Calculated properties

With r2SCAN+rVV10, we obtain for the band of the wag of NH2 bonded to Hf (one mode per cell) at the reacting site after the step O-HfBr3* + NH3 → O-HfBr2(NH2)* + HBr (earlier: HfBr4 binds at O-H and loses Br as HBr) on (101) surface of α-cristobalite SiO2 with 4.9 Q³ silanols/nm² (cell area 1.6 nm²) (remark: not checked against measurements; the product may have lower forms; less sure, as it couples to atoms that were held) an IIR per cell (E ⊥ surface) of 32 km/mol. Calculations on the band of the bend of SnH bonded to three Si (2 modes per cell) at the reacting site after the step GeH4(g) → GeH3* + H* (at the two atoms of one dimer (bare Si and bare Sn)) on clean Si(001)-2×1 (2.4 nm² cell) with rev-vdW-DF2 (remark: not checked against measurements; the product may have lower forms) yield an IIR per cell (E ⊥ surface) of 0.6 km/mol. With rev-vdW-DF2, we obtain for the band of the scissor of NH2 bonded to Si (2 modes per cell) at the reacting site before the step N-H* + SiMe3(NMe2) → N-SiMe3* + HNMe2 on β-Si3N4(10-10) with 4.5 NH2 and 4.5 NH per nm² (1.3 nm² cell) (remark: not checked against measurements) an IIR per cell (E ⊥ surface) of 35 km/mol. Calculations on the band of the bend of OH bonded to two Hf (the 3rd highest in wavenumber of 5 such; one mode per cell) at the reacting site after the step O-H* + (O)2HfCl2* → (O)3HfCl* + HCl (earlier: HfCl4 binds at O-H and loses Cl as HCl, then the grafted group loses Cl as HCl to another O-H; one surface proton had also moved) on (001) facet of monoclinic HfO2 hydroxylated to 7.6 bridging OH sites per nm² (cell area 1.1 nm²) with rev-vdW-DF2 (remark: not checked against measurements; the product may have lower forms) yield an IIR per cell (E ⊥ surface) of 1.8 km/mol.